Computed values

| formula | system | functional | remark | core-level C 1s binding energy (from the vacuum level of the adsorbate-free surface, calibrated to one measured line) [eV] |
|---|---|---|---|---|
| low-cristobalite SiO2 (101) facet terminated by single silanols at 4.9/nm² | C atom (in C10H29N4Ta; bonded to 3 H and N; one of 6 alike) of reacted Ta(NtBu)(NMe2)3 (turned into C10H29N4Ta (with H2 from the slab, on O)), coverage 0.61 per nm² | PBEsol ΔSCF on r²SCAN+rVV10 geometries | its lab check passed, but had no case like this; other products may be lower | 291.54 |